compound & space group & system & method & remark & result \\
\hline
rhombohedral Hg2Cd3SeTe4 & R3m & biaxial ε_∥ = -1.6%, (10-10) plane & PBEsol & - & energy relative to the unstrained structure 3.272 meV per atom; average in-plane normal stress (+ tensile, − compressive) -1.004 GPa \\
CsRbLiRhBr6 & P3m1 & +3% biaxial strain in the (11-20) plane, other dimensions held & PBEsol & - & energy relative to the unstrained structure 4.129 meV per atom; average in-plane normal stress (+ tensile, − compressive) 0.668 GPa \\
trigonal Sr2CN2F2 & P-3m1 & -1% uniaxial strain parallel to [1-100] & optPBE-vdW & - & energy relative to the unstrained structure 0.421 meV per atom; σ (uniaxial, tension positive) -0.654 GPa \\
Ga3AlP2Sb2 & R3m & +2.4% uniaxial strain along [11-20], other dimensions held & PET-OMAD-S (machine-learned potential) & - & energy relative to the unstrained structure 4.382 meV per atom; σ (uniaxial, tension positive) 2.358 GPa \\
monoclinic Al3InAsSb3 & Cm & biaxial ε_∥ = +3%, (001) plane & r2SCAN & - & energy relative to the unstrained structure 15.73 meV per atom; average in-plane normal stress (+ tensile, − compressive) 2.809 GPa \\
tetragonal GaIn2P3 & I-4m2 & biaxial ε_∥ = -2.25%, (001) plane & vdW-DF2 & - & energy relative to the unstrained structure 7.152 meV per atom; average in-plane normal stress (+ tensile, − compressive) -1.973 GPa \\
hexagonal Y2CN2O2 & P63/mmc & +1.5% uniaxial strain parallel to [0001] & r2SCAN & - & energy relative to the unstrained structure 1.874 meV per atom; σ (uniaxial, tension positive) 2.881 GPa \\
rhombohedral Lu4Ba3O9 & R32 & +1.8% shear deformation between [11-20] and [1-100] & r2SCAN & - & energy relative to the unstrained structure 1.014 meV per atom; shear component of the stress tensor 1.118 GPa \\
trigonal TiSi2C3 & P3m1 & +1% equibiaxial strain in (10-10), other strain components zero & PBEsol & - & energy relative to the unstrained structure 3.325 meV per atom; average in-plane normal stress (+ tensile, − compressive) 4.769 GPa \\
orthorhombic Al3GaInP5 & Imm2 & biaxial ε_∥ = +0.5%, (001) plane & MACE-MPA-0+D3(BJ) (machine-learned potential) & - & energy relative to the unstrained structure 0.346 meV per atom; average in-plane normal stress (+ tensile, − compressive) 0.522 GPa \\
rhombohedral thallium(I) hexafluorophosphate & R-3m & biaxial ε_∥ = -0.8%, (0001) plane & PET-OMat-S (machine-learned potential) & - & energy relative to the unstrained structure 0.181 meV per atom; average in-plane normal stress (+ tensile, − compressive) -0.239 GPa \\
trigonal AlSCl & P3m1 & +1.5% uniaxial strain parallel to [1-100] & r²SCAN+D3(BJ) & - & energy relative to the unstrained structure 1.380 meV per atom; σ (uniaxial, tension positive) 1.272 GPa \\
trigonal GeSnS3Te & P3m1 & biaxial ε_∥ = -1.5%, (0001) plane & HSE06+D3(BJ) & doubtful & energy relative to the unstrained structure 3.760 meV per atom \\
trigonal ZnMgSe2 & P3m1 & uniaxial strain ∥ [0001]: -3%, transverse dimensions constant & PBEsol & - & energy relative to the unstrained structure 7.383 meV per atom; σ (uniaxial, tension positive) -2.962 GPa \\
orthorhombic SnPbSeS & Pmm2 & biaxial ε_∥ = +3%, (100) plane & PBEsol & - & energy relative to the unstrained structure 12.98 meV per atom; average in-plane normal stress (+ tensile, − compressive) 2.495 GPa \\
MoO3-II & P21/m & -0.75% uniaxial strain along [001] & r²SCAN+rVV10 & - & energy relative to the unstrained structure 0.085 meV per atom; σ (uniaxial, tension positive) -0.301 GPa \\